Calculated properties

With DFT (PBEsol), we obtain for tantalum phosphide (TaP) [Cmcm] a mean density of states in a window of roughly ±0.2 eV centred on E<sub>F</sub> of 0.465 states/eV per atom and a Fermi velocity averaged over the Fermi surface of 4.592 10⁵ m/s.
With DFT (PBEsol), we obtain for MoWY<sub>2</sub>Si<sub>2</sub>C [Cm] (-2% axial strain in the [001] direction) a mean density of states in a window of roughly ±0.2 eV centred on E<sub>F</sub> of 0.267 states/eV per atom, a strain-induced change in total energy of 3.437 meV/atom and a uniaxial stress (tension positive) of -3.123 GPa.
Calculations on InB<sub>4</sub>P<sub>4</sub>Sb [R3m] with DFT-LDA yield a mean density of states in a window of roughly ±0.2 eV centred on E<sub>F</sub> of 0.164 states/eV per atom.
With rMS-RPBEl, we obtain for PtNi<sub>2</sub> [P-3m1] (constrained to the Ir<sub>2</sub>Pt lattice) a mean density of states in a window of roughly ±0.2 eV centred on E<sub>F</sub> of 1.217 states/eV per atom, a Fermi velocity averaged over the Fermi surface of 3.075 10⁵ m/s, a near-E<sub>F</sub> spin polarization of -69.94 % and a largest atomic spin magnetic moment of 0.931 μ_B.
With r2SCAN meta-GGA, we obtain for FeRh4ZnCd2 [P4/mmm] (on the lattice of FeRh4ZnIn2) a mean density of states in a window of roughly ±0.2 eV centred on E<sub>F</sub> of 0.565 states/eV per atom, a near-E<sub>F</sub> spin polarization of -18.19 %, a largest atomic spin magnetic moment of 3.530 μ_B and an orbital part of the moment on the most strongly magnetic element of 0.072 μ_B.
Calculations on Pt<sub>5</sub>Ge<sub>2</sub>Si<sub>3</sub> [P2/m] (under 4.5 GPa) with DFT-LDA yield a mean density of states in a window of roughly ±0.2 eV centred on E<sub>F</sub> of 0.375 states/eV per atom.
Calculations on CuSr [I4/mmm] with HSE06 hybrid DFT yield a mean density of states in a window of roughly ±0.2 eV centred on E<sub>F</sub> of 0.361 states/eV per atom and an energy difference ΔE with respect to the P63/mmc phase of 89.43 meV/atom.
Calculations on TaB [Cmcm] with DFT (PBEsol) yield a mean density of states in a window of roughly ±0.2 eV centred on E<sub>F</sub> of 0.208 states/eV per atom and a Fermi velocity averaged over the Fermi surface of 6.685 10⁵ m/s.
With HSE06 hybrid DFT, we obtain for InScCS [P2/m] ([001] axis strained by +1.5%, remaining dimensions unchanged) a mean density of states in a window of roughly ±0.2 eV centred on E<sub>F</sub> of 0.080 states/eV per atom.
Calculations on La<sub>3</sub>MgO [Pm-3m] ([001] axis strained by +2%, remaining dimensions unchanged) with OFR2 yield a mean density of states in a window of roughly ±0.2 eV centred on E<sub>F</sub> of 0.801 states/eV per atom.
Calculations on Co<sub>7</sub>Rh [P-6m2] (biaxial ε<sub>∥</sub> = -2.4%, (11-20) plane) with DFT (PBEsol) yield a mean density of states in a window of roughly ±0.2 eV centred on E<sub>F</sub> of 1.022 states/eV per atom, a near-E<sub>F</sub> spin polarization of -25.04 %, a largest atomic spin magnetic moment of 1.722 μ_B, a strain-induced change in total energy of 17.12 meV/atom and a ⟨σ<sub>∥</sub>⟩ (tension positive) of -10.37 GPa.
Calculations on VSeS [R-3m] (on the lattice of TaSeS) with r2SCAN+D3(BJ) yield a mean density of states in a window of roughly ±0.2 eV centred on E<sub>F</sub> of 0.455 states/eV per atom, a near-E<sub>F</sub> spin polarization of 91.23 % and a largest atomic spin magnetic moment of 1.303 μ_B.